Simulation summary

Task: estimate the MS0 result for Pd3Te8 (palladium telluride) (R-3) (P = 2 GPa).
Answer: density of states within about 0.4 eV of the Fermi energy 0.466 states/eV per atom

Task: estimate the DFT-r2SCAN result for HfTi7S8 (hafnium titanium sulfide) (P-6m2) (remark: doubtful: the average over energy may be far from the value at the Fermi level itself, and can even change the other way).
Answer: density of states within about 0.4 eV of the Fermi energy 0.244 states/eV per atom

Task: estimate the DFT (LDA) result for Mo3TaSe4Te4 (Pm).
Answer: density of states within about 0.4 eV of the Fermi energy 0.382 states/eV per atom

Q: What does DFT-PBEsol give for SrTi2O4 (Cmcm) (on the lattice of CaTi2O4)?
A: The density of states within about 0.4 eV of the Fermi energy is 0.378 states/eV per atom.

Task: estimate the DFT-PBEsol result for Ti2TaAlIr4Ru8 (Fmm2).
Answer: density of states within about 0.4 eV of the Fermi energy 1.060 states/eV per atom

Task: estimate the DFT-PBEsol result for AgPb2As3 (silver lead arsenide) (Cc).
Answer: density of states within about 0.4 eV of the Fermi energy 0.246 states/eV per atom

Task: estimate the DFT-r2SCAN result for Sc2HfZr3Zn6 (I4mm) (-2% biaxial strain in the (001) plane).
Answer: density of states within about 0.4 eV of the Fermi energy 0.679 states/eV per atom, strain energy Es 3.074 meV atom⁻¹ and avg. in-plane stress (+ = tension) -1.514 GPa

Task: estimate the DFT-PBEsol result for NpH3 (neptunium hydride) (P-3m1).
Answer: density of states within about 0.4 eV of the Fermi energy 1.084 states/eV per atom

Q: What does PBEsol+SOC give for Ge1 Pd2 Si1 Ta2 (Pmc2_1)?
A: The density of states within about 0.4 eV of the Fermi energy is 0.534 states/eV per atom.

Q: What does vdW-DF-cx give for Re1 S6 Se2 Ta3 (Imm2)?
A: The density of states within about 0.4 eV of the Fermi energy is 0.360 states/eV per atom.

Q: What does DFT-HSE06 give for Fe2 Pb3 Rh8 Sn1 Zn2 (I4/mmm) (+0.8% [001] uniaxial strain) (remark: doubtful: the run may have ended in a false, metastable or unconverged electronic or spin state)?
A: The density of states within about 0.4 eV of the Fermi energy is 0.305 states/eV per atom, the spin polarization near the Fermi level is -32.41 % and the largest on-site spin moment is 3.644 Bohr magnetons.

Q: What does DFT-r2SCAN give for intermetallic CoNiIn12 (I4/mmm) (-0.75% isotropic strain within the (110) plane)?
A: The density of states within about 0.4 eV of the Fermi energy is 0.517 states/eV per atom and the avg. in-plane stress (+ = tension) is -0.750 GPa.

Task: estimate the DFT-r2SCAN result for Ni6Pd2Sn3Sb (nickel palladium tin antimonide) (Pmm2).
Answer: density of states within about 0.4 eV of the Fermi energy 0.616 states/eV per atom

Q: What does r²SCAN+rVV10 give for NbMo2PtTe8 (niobium molybdenum platinum telluride) (P2/m)?
A: The density of states within about 0.4 eV of the Fermi energy is 0.674 states/eV per atom.

Task: estimate the DFT-r2SCAN result for AuCu2GaS4 (P1).
Answer: density of states within about 0.4 eV of the Fermi energy 0.580 states/eV per atom and total energy with respect to the I-42m-ordered phase 2.626 meV atom⁻¹

Q: What does HSEsol give for Ru3Ir2PdNi6 (Pmm2)?
A: The density of states within about 0.4 eV of the Fermi energy is 0.920 states/eV per atom.